| crystal | method | work of separation [J/m^2] | minimum atom–atom distance between film and substrate [angstrom] | interfacial dipole [eV] |
|---|---|---|---|---|
| InAs(111)A (F-43m)/Mg<sub>4</sub>Ta<sub>2</sub>O<sub>9</sub>(0001) (P-3c1) interface | r2SCAN+rVV10 | 0.853 | 2.42 | 1.66 |